DFT results

Task: estimate the harmonic transition-state theory on r2SCAN+rVV10//rev-vdW-DF2 result for the reaction Ru(dmbd)(CO)3* → Ru(CO)3* + dmbd* on Ru(0001) precovered with 7.5 O per nm² (1.59 nm² cell, dmbd: 2,3-dimethylbutadiene) (remark: the same calculation in rev-vdW-DF2 missed its lab check on clean surfaces' barriers; a lower path may have been missed; only an estimate, as no saddle converged; may be too fast, as any rise to the separated fragments isn't counted).
Answer: log10(reaction probability per collision from the gas) at 300 °C, site blocking by the layer ignored 0.0